## antipolar orthorhombic (Pbca) Hf<sub>0.5</sub>Zr<sub>0.5</sub>O<sub>2</sub> doped with 18.8 cat.% Eu, charge-compensated by oxygen vacancies on 4.69% of the O sites, no applied stress, one SQS realization with cell contents Hf<sub>13</sub>Zr<sub>13</sub>Eu<sub>6</sub>O<sub>61</sub>
HSE06 on r2SCAN+rVV10 geometries results
remark: not checked against measurements; the antipolar phase is strongly distorted; a more distorted form of the stress-free antipolar phase is lower; 4f levels left out
computed bandgap (counting any defect levels): 5.3 eV

## layered hexagonal (held flat) AlN with B on 4.17% of the cation sites and Gd on 4.17% of the cation sites, stress-free, one quasi-random Al44B2Gd2N48 cell
HSE06 on r2SCAN+rVV10 geometries results
remark: this method missed its lab check; 4f levels left out
computed bandgap (counting any defect levels): 4.0 eV

## perovskite BaZrO<sub>3</sub> with 1 Mg substituting for Zr and 1 O vacancy per 8 formula units, lowest-energy configuration in the search, zero-stress geometry, symmetry P4mm
HSE06 on r2SCAN+rVV10 geometries results
remark: not checked against measurements; its symmetry isn't settled
computed bandgap: 4.2 eV

## polar orthorhombic (Pca21) ZrO<sub>2</sub> with Sc on 12.5% of the cation sites and Mo on 6.25% of the cation sites, cell relaxed to zero stress, single Zr<sub>26</sub>Sc<sub>4</sub>Mo<sub>2</sub>O<sub>64</sub> SQS, lowest-energy polarization inversion path found with no imposed uniformity, 32 f.u.
HSE06 on r2SCAN+rVV10 geometries results
computed bandgap (at the transition state): 3.4 eV

## Hf<sub>0.5</sub>Zr<sub>0.5</sub>O<sub>2</sub>:(Sc,Cl) in the polar Pca2₁ phase, 6.25% cation-site Sc and 3.12% anion-site Cl, stress-free cell, one SQS of composition Hf<sub>15</sub>Zr<sub>15</sub>Sc<sub>2</sub>O<sub>62</sub>Cl<sub>2</sub>, uniform +P to -P reversal, polar ↔ spacer layers
HSE06 on r2SCAN+rVV10 geometries results
computed bandgap (at the transition state): 6.0 eV

## Pca2₁ HfO<sub>2</sub> with 12.5% La on cation sites and compensating vacancies on 3.12% of O sites, dopants filling adjacent cation planes perpendicular to the b axis in turn, unstressed, Hf<sub>28</sub>La<sub>4</sub>O<sub>62</sub> simulation cell, polarization switching of 32 f.u. along the lowest unconstrained path identified
HSE06 on r2SCAN+rVV10 geometries results
computed bandgap (at the transition state): 5.2 eV

## Al<sub>0.75</sub>Sc<sub>0.25</sub>N in the flat-layer P6_3/mmc-type hexagonal structure (planarity imposed), with Mg on 4.17% and Hf on 4.17% of cation sites, no applied stress, one SQS realization with cell contents Al<sub>32</sub>Sc<sub>12</sub>Hf<sub>2</sub>Mg<sub>2</sub>N<sub>48</sub>
HSE06 on r2SCAN+rVV10 geometries results
remark: this method missed its lab check
computed bandgap (counting any defect levels): 3.0 eV

## Hf<sub>0.5</sub>Zr<sub>0.5</sub>O<sub>2</sub> (polar orthorhombic Pca2₁) doped with Lu on 6.25% of the cation sublattice and charge-balanced by vacancies on 1.56% of O sites, (111) layer, +2% biaxial strain, one quasi-random Hf<sub>15</sub>Zr<sub>15</sub>Lu<sub>2</sub>O<sub>63</sub> structure, lowest polarization-inversion path found with no constraint on the path, 32 formula units
HSE06 on r2SCAN+rVV10 geometries results
computed bandgap (at the transition state): 5.3 eV